| formula | system | theory | remark | thermochemical onset at 0 K [eV] |
|---|---|---|---|---|
| the gas-phase dissociative electron attachment e⁻ + styrene → C8H7 (SMILES [CH]=Cc1ccccc1) + H⁻ | - | r2SCAN-D4//ωB97X-D3(BJ) | not checked against measurements | 3.82 |
| NH₃⁺ + InCl₃ + 2e⁻ fragmentation channel of gas-phase InCl₃(NH₃) under electron impact | - | r2SCAN-D4//ωB97X-D3(BJ) | not checked against measurements | 11.18 |
| reaction WBr(g) + e⁻ → W⁺(g) + Br⁻(g) + e⁻ | - | PBE0-D3(BJ)//ωB97X-D3(BJ) | not checked against measurements; includes a large, rough spin-orbit shift | 8.13 |
| Ga(OH₂)⁺ formation from gas-phase GaH(OH₂) (e⁻ + GaH(OH₂) → Ga(OH₂)⁺ + H + 2e⁻) | - | CCSD(T)//ωB97X-D3(BJ) | not checked against measurements | 8.00 |
| OH⁺ + IrO₂ + 2e⁻ fragmentation channel of gas-phase IrO₂(OH) under electron impact | - | PBE0-D3(BJ)//ωB97X-D3(BJ) | not checked against measurements | 16.50 |
| gas-phase dissociative ionization e⁻ + CoCp(C2H4) → CoCp⁺ + C2H4 + 2 e⁻ | - | B2GP-PLYP-D3(BJ)//ωB97X-D3(BJ) | not checked against measurements; spin-contaminated | 8.39 |
| Cl⁻ production by DEA to gas-phase AsH₂Cl with AsH₂ as the neutral fragment | - | ωB97M-V//ωB97X-D3(BJ) | not checked against measurements | -0.45 |
| gas-phase dissociative electron attachment e⁻ + SnMe2Br → SnMeBr + CH3⁻ | - | B2GP-PLYP-D3(BJ)//ωB97X-D3(BJ) | not checked against measurements | 1.33 |
| gas-phase dissociative ionization e⁻ + Si(OH)(OMe)2 → Si(OH)(OMe) + OCH3⁺ (rearranged) + 2 e⁻ | - | CCSD(T)//ωB97X-D3(BJ) | not checked against measurements | 9.99 |
| gas-phase electron-impact dissociative ionization TaF₃(OH) + e⁻ → F⁺ + TaF₂(OH) + 2e⁻ | - | r2SCAN-D4//ωB97X-D3(BJ) | not checked against measurements | 23.56 |
| gas-phase dissociative electron attachment e⁻ + PhCF3 → C7H4F3⁻ (SMILES FC(F)(F)c1[c]cccc1) + H | parent molecule: trifluoromethylbenzene | r2SCAN-D4//ωB97X-D3(BJ) | not checked against measurements | 3.11 |
| the gas-phase dissociative electron attachment e⁻ + CrO2(OH)2 → CrO(OH)2 + O⁻ | - | r2SCAN-D4//ωB97X-D3(BJ) | not checked against measurements; the double hybrid and the other functionals disagree | 3.65 |
| H atom elimination from GaH₂Br upon gas-phase electron capture to leave the GaHBr⁻ anion | - | PBE0-D3(BJ)//ωB97X-D3(BJ) | not checked against measurements | 1.16 |
| Cl atom elimination from GeCl₂(OH)₂ upon gas-phase electron capture to leave the GeCl(OH)₂⁻ anion | - | CCSD(T)//ωB97X-D3(BJ) | not checked against measurements | 0.95 |
| electron-induced ion-pair dissociation of gaseous Ru(C₄H₆)(CO)₃ into CO⁺ and Ru(C₄H₆)(CO)₂⁻ | ligand: butadiene | B2GP-PLYP-D3(BJ)//ωB97X-D3(BJ) | not checked against measurements | 14.54 |
| MoCl₅⁺ + AsH₃ + 2e⁻ channel in electron ionization of gas-phase MoCl₅(AsH₃) | - | PBE0-D3(BJ)//ωB97X-D3(BJ) | not checked against measurements | 9.66 |
| gas-phase dissociative electron attachment e⁻ + GeMe2Cl2 → GeMe2Cl + Cl⁻ | - | CCSD(T)//ωB97X-D3(BJ) | not checked against measurements | 0.78 |
| gas-phase dissociative electron attachment e⁻ + WOCl4(NCMe) → WOCl4⁻ + MeCN | NCMe: acetonitrile | r2SCAN-D4//ωB97X-D3(BJ) | not checked against measurements | -2.68 |
| gas-phase ion-pair formation e⁻ + Fe(C4H6)(CO)3 → Fe(CO)3⁻ + 1,3-C4H6⁺ + e⁻ | ligand: butadiene | PBE0-D3(BJ)//ωB97X-D3(BJ) | not checked against measurements; the double hybrid and the other functionals disagree; a ground state's spin is unsure | 9.39 |
| TaCl⁺ formation from gas-phase TaFCl (e⁻ + TaFCl → TaCl⁺ + F + 2e⁻) | - | r2SCAN-D4//ωB97X-D3(BJ) | not checked against measurements; a ground state's spin is unsure | 14.15 |
| the gas-phase dissociative ionization e⁻ + Pt(CO)2(CNMe) → Pt(CO)(CNMe) + CO⁺ + 2 e⁻ | CNMe: methyl isocyanide | ωB97M-V//ωB97X-D3(BJ) | not checked against measurements | 15.01 |
| gas-phase dissociative electron attachment e⁻ + Ir(C5Me5)(cod) → Ir(C5Me5)⁻ + cod | cod: 1,5-cyclooctadiene | B2GP-PLYP-D3(BJ)//ωB97X-D3(BJ) | not checked against measurements | 4.76 |
| gas-phase dissociative electron attachment e⁻ + n-C3F7I → n-C3F7⁻ + I | parent molecule: heptafluoro-1-iodopropane | B2GP-PLYP-D3(BJ)//ωB97X-D3(BJ) | not checked against measurements | 0.20 |
| gas-phase dissociative ionization e⁻ + SnHEt → SnH + C2H5⁺ + 2 e⁻ | - | PBE0-D3(BJ)//ωB97X-D3(BJ) | not checked against measurements | 10.20 |